Computed values

1. SrRu2BGe2 (P4/mmm, tetragonal): DFT (PBEsol) calculated electronic band gap 0.0 eV
2. MgGa2 (R-3m, rhombohedral): DFT (PBEsol) (remark: without LO-TO splitting) highest phonon wavenumber at q = 0 (without LO–TO splitting) 276 cm-1
3. CsSbCl6 (R-3): RS-DDH calculated electronic band gap 4.8 eV
4. La2NiPd (P4/mmm): DFT (PBEsol) density of states N(E) averaged over approximately EF ± 0.2 eV 0.957 states/eV per atom, isotropically averaged Drude plasma energy 5.190 eV, ab-plane unscreened plasma frequency 5.317 eV, ħω_p,c 4.925 eV, ρ0λ averaged over transport directions 9.256 10⁻¹⁶ Ω m², product of resistivity and electron mean free path in the ab plane 8.699 10⁻¹⁶ Ω m²